DFT results

Task: estimate the rev-vdW-DF2//r2SCAN+rVV10 result for the reaction N-H* + Ti(NMe2)4 → N-Ti(NMe2)3* + HNMe2 (first ligand exchange) on (0001) surface of β-Si₃N₄ covered by 6.0 NH₂ and 6.0 NH per nm² (1.50 nm² surface cell) (remark: not checked against measurements; includes a rearrangement after desorption).
Answer: energy cost of desorbing the gaseous product from the surface -0.30 eV

Q: What does r2SCAN give for Si on Ga's site with added H near the interface of amorphous SiO2 on amorphous InGaZnO4 (2.5 Å into the amorphous InGaZnO4 from interface 1) (remark: one site in one model; not checked against measurements)?
A: The energy of reaction for passivation, atoms referenced to H₂ molecules, Fermi energy at midgap of a-InGaZnO₄ (negative = exothermic) is -1.19 eV.

Q: What does RPBE on rescaled rev-vdW-DF2 geometries give for inward diffusion of N at the Mo(110) surface (the most weakly bound atom of an adsorbed layer of 5.3 N atoms/nm² (3 per cell), with the others left on the surface, from its most stable site on the surface to that up to 2.15 Å deep) (remark: not checked against measurements)?
A: The overall energy barrier without zero-point correction is 2.33 eV.

Q: What does HSE06//r2SCAN+rVV10 give for AlN(10-10), with one OH on each top Al and one H on each top N, after replacing 4.3 OH per nm² by Cl (0.93 nm² cell) (remark: the starting surface has a lower form)?
A: The valence band edge of the top half of the slab, referenced to the vacuum level is -8.05 eV and the E_CBM − E_vac for the slab's top half is -2.21 eV.

Task: estimate the ωB97M-V/SMD//B3LYP-D4 result for the aqueous cleavage of the Si-N bond of Si(OPO(OH)2)(OH)2-NHSiH3 (a cluster model of nitride in phosphoric acid) by acid hydrolysis with H3O⁺ (3 extra explicit H2O, [etchant] = 1 M, associative pathway) (remark: this method missed its lab check).
Answer: ΔG of the reactant complex vs. separated reactants (25 °C) 13.4 kJ mol⁻¹, ΔG_TS1 relative to the sum of the isolated reactants (Si–O bond making, T = 25 °C) 22.9 kJ mol⁻¹, ΔG(INT1, adduct) at 25 °C relative to separated reactants 1.9 kJ mol⁻¹, Gibbs free energy of the second transition state (H transfer) relative to the separated reactants at 25 °C 9.4 kJ mol⁻¹, ΔG(IM2) relative to isolated reactants (adduct, T = 25 °C) 1.6 kJ mol⁻¹ and free energy at 25 °C of the third activated complex (cleavage of the Si-N bond) with the separated reactants taken as zero 19.9 kJ mol⁻¹

Q: What does transition-state theory on rev-vdW-DF2//r2SCAN+rVV10 (no better than guessing on published processes) give for the initial uptake of (cyclopentadienyl)tris(dimethylamido)hafnium after the inhibitor hexafluoroacetylacetone (enol) (100 Pa; a layer with a one-molecule gap in each cell wherever it stays) on pair of bare W(110) and, as its reference, amorphous SiO₂ with 4.1 OH/nm² (precursor gas at 10 Pa) (remark: this method missed its lab check on sticking probabilities; first steps on ideal surfaces, not a film's selectivity; one patch of a glass that a learned potential made; the slab has a lower form; this approach missed its lab check on selectivity; uptake on W(110) may be too high)?
A: The log10 of the uptake selectivity for W(110) over SiO₂ (ratio of rates) at 150 °C is 0.0, the log10 of the uptake selectivity for W(110) over SiO₂ (ratio of rates) at 250 °C is 0.0 and the log10 of the uptake selectivity for W(110) over SiO₂ (ratio of rates) at 350 °C is -0.4.

Q: What does r2SCAN+rVV10//rev-vdW-DF2 give for AlF-precovered Rh(111) (11.9 AlF per nm²) with adsorbed N(CH₃)₃ (surface cell area 1.01 nm²) (remark: the same calculation in rev-vdW-DF2 missed its lab check on clean surfaces; the search may have missed a lower arrangement of the layer; the slab's lower magnetic state isn't used)?
A: The ΔE_ads (negative for stable adsorption) is -0.40 eV.

Q: What does PBEsol on HSE06 geometries give for Ti in an interstitial position in elemental silicon (charge +2, spin 1, about C3v symmetry, nucleus: Ti with 10 Si at 2.48 to 2.81 Å, part of the defect and with the most spin) (remark: transition-metal guests' couplings missed their lab check; the orbital term is left out, and may be large)?
A: The dipolar hyperfine constant T for ⁴⁷Ti (A∥ = a_iso + 2T) is 1.16 MHz.

Q: What does RPBE//rev-vdW-DF2 give for the reaction Mo(NH)Cl2* → Mo(HCl)NCl* on Mo/N-terminated β-Mo2N(001) (remark: this method puts whole depositions too far uphill)?
A: The ΔrE for separately adsorbed species is 1.47 eV.

Task: estimate the TASK result for P on Si's site near the interface of HfO2/SiO2 on Si0.75Ge0.25(001) strained to Si (3.1 Å below interface 1 on the Si₀.₇₅Ge₀.₂₅ side, top SiO₂/Si₀.₇₅Ge₀.₂₅(001) interface) (remark: one site in one model; shallow levels aren't counted).
Answer: thermodynamically stable charge state for all Fermi levels in the Si₀.₇₅Ge₀.₂₅ gap 1 e

Task: estimate the LAK on r2SCAN geometries result for an In atom (neighbours O at 2.14, 2.14, 2.21 and 2.27 Å; nearest metal In at 3.40 Å; 2.09 Å from the defect) with the most spin in its sphere at an O vacancy holding two H (charge +1; as H2; the missing O was bonded to 2 In and 2 Zn; nearest metals In at 2.1 Å, Zn at 2.3 Å, In at 2.6 Å, Zn at 3.0 Å and Ga at 3.4 Å) in amorphous In-Ga-Zn oxide (In:Ga:Zn = 1:1:2) (remark: not checked against measurements; a learned potential made the glass; it may ionize in a larger cell; the isotropic part lacks core polarization; this form is never the stable one in HSE06).
Answer: a_iso(¹¹⁵In) 5650 MHz, principal hyperfine parameter Aii of ¹¹⁵In (smallest in magnitude) 5558 MHz, ¹¹⁵In HFCC (intermediate-magnitude principal component) 5563 MHz and largest-magnitude principal value of the ¹¹⁵In hyperfine tensor 5828 MHz

Q: What does DD-r2SCAN + one-dimensional multiphonon theory with HSE06 coupling give for interstitial F next to interstitial H in monoclinic HfO2 in P21/c (net spin 1 μB at charge -1 and 0 μB at charge -2, in a metastable form at charge -1) (remark: one charge is never the lowest (negative U); the pair isn't bound at some charges; depends on where the coupling is taken; such values missed their lab check badly, and real capture can be far faster)?
A: The electron trapping cross-section at 300 K, direct multiphonon mechanism, trap charge -1 before capture is 1.5e-20 cm².

Q: What does r2SCAN+rVV10//rev-vdW-DF2 give for the reaction Al(C2H5)F* → Al(C2H5)* + F* on Al-terminated RuAl(100) (remark: this method puts whole depositions too far uphill)?
A: The ΔrE for separately adsorbed species is 0.89 eV.

Task: estimate the HSE06 result for B in an interstitial position in alpha-quartz silicon(IV) oxide (ground-state structure at each charge state q) (remark: not checked against measurements).
Answer: formation energy change ΔE_form at the VBM for defect charge +1 and a -1.5% hydrostatic change in cell volume 65 meV, formation energy change ΔE_form at the VBM for defect charge +1 and a +1.5% hydrostatic change in cell volume -59 meV, ΔE_form (-2% biaxial strain, (001) plane, q = +1, EF at VBM) 95 meV, E_form(ε = -1%) − E_form(ε = 0), uniaxial σ ∥ [100], q = +1, EF = EV, lowest-energy orientation -21 meV and E_form(ε = +1%) − E_form(ε = 0), uniaxial σ ∥ [100], q = +1, EF = EV, lowest-energy orientation -129 meV

Q: What does ωB97X-D3(BJ) give for the homogeneous gas reaction ZrCl₄ + CH₃ → ZrCl₃ + CH₃Cl (abstraction route)?
A: The net atomic charge of Zr in the first product by Hirshfeld partitioning is 0.58 e, the r_C–Cl (new bond in product 2) is 1.77 Å, the Mayer bond index for the C-Cl bond formed in the second product is 0.97 and the C Hirshfeld charge (product 2) is -0.08 e.

Task: estimate the LAK on r2SCAN geometries result for a Ga atom (bonded to 4 O at 1.82 to 1.88 Å) in amorphous In-Ga-Zn oxide (In:Ga:Zn = 2:1:1) (defect-free, quenched sample 7) (remark: such values missed their lab check; a learned potential made the glass).
Answer: gallium-71 quadrupolar coupling C_Q 11.0 MHz

Q: What does a collision-limit estimate on ωB97M-V//PBE0-D3(BJ) give for the gas-phase reaction WCl5(SH) → WCl5 + SH (remark: not checked against measurements; spin-orbit coupling is treated only roughly)?
A: The log10 of the upper-bound first-order rate constant (s⁻¹) in the high-pressure limit at 200 °C is 5.4, the log10 of the upper-bound first-order rate constant (s⁻¹) in the high-pressure limit at 300 °C is 7.5 and the log10 of the upper-bound first-order rate constant (s⁻¹) in the high-pressure limit at 400 °C is 9.0.

Q: What does rev-vdW-DF2 give for Al(C₂H₅)₂F/γ-TiAl(110) (Al-terminated)?
A: The shortest Al-Al bond length at the adsorbate/surface interface is 2.64 Å, the minimum bond length from adsorbed-species aluminum to surface titanium is 2.89 Å, the minimum bond length from adsorbed-species carbon to surface aluminum is 2.28 Å, the minimum bond length from adsorbed-species fluorine to surface aluminum is 1.86 Å, the longest intra-adsorbate Al-C bond length is 2.16 Å and the longest C-C bond length in the adsorbate is 1.54 Å.

Task: estimate the LDA result for Fm3̄m AlN with oxygen on 12.5% of its anion sites and charge-compensating vacancies on 4.17% of its cation sites (Al₄₆N₄₂O₆ cell at its equilibrium lattice parameters) (remark: the same calculation in HSE06 missed its lab check).
Answer: calculated energy gap (counting any defect levels) 4.63 eV

Q: What does HSE06 on r2SCAN+rVV10 geometries give for zinc blende AlN with B on 16.7% of the cation sites (stress-free, one quasi-random Al40B8N48 cell) (remark: not checked against measurements)?
A: The valence band offset relative to the wurtzite phase (anion-aligned) is -0.15 eV and the conduction band minimum relative to that of the wurtzite phase, anion-aligned is -1.52 eV.

Task: estimate the LAK with a full core hole on r2SCAN geometries result for an O atom (neighbours Ga at 1.86 Å (which has 4 O), Zn at 1.90 Å (4 O), Zn at 1.94 Å (4 O)) in amorphous In-Ga-Zn oxide (In:Ga:Zn = 5:1:3) (defect-free, quenched sample 2, 1 eV broadening, energy scale calibrated to ZnO's measured peak) (remark: such values missed their lab check; a learned potential made the glass).
Answer: oxygen K-edge photoabsorption onset (defined by σ reaching 0.25 Mb) 531.98 eV, center of mass of the O K-edge XAS spectrum between 528 and 548 eV 538.49 eV, O K-edge XAS peak position (1st of 3 peaks) 534.1 eV, energy of the 2nd of 3 maxima in the oxygen K-edge X-ray absorption spectrum 536.6 eV and energy position of peak 3 of 3 in the O K-edge absorption spectrum 544.6 eV

Task: estimate the rev-vdW-DF2//r2SCAN+rVV10 result for the removal of one surface atom as AlBr(g) on initially bare Al(110), after adsorbing 17.8 Br per nm² (0.90 nm² cell) (remark: not checked against measurements; a rebuilt layer, which a real surface needn't reach; an upper bound).
Answer: lowest-energy removal cost among the sites examined, any ligands taken off the surface 0.36 eV

Task: estimate the r2SCAN result for As on Si's site next to interstitial H in 4H-SiC in P63mc (4H polytype, charge 0, Cs symmetry).
Answer: average distance between the defect H atom and 3 neighboring Si atoms 1.804 Å and total magnetic moment (spin contribution) 0 μB

Task: estimate the scalar-relativistic CCSD(T) result for an isolated pair of neutral Mn and Se atoms (lowest electronic state found, relative to the separate atoms) (remark: not checked against measurements; less sure, as one determinant describes the pair poorly).
Answer: interaction energy at a separation of 1.1 Å 68.07 eV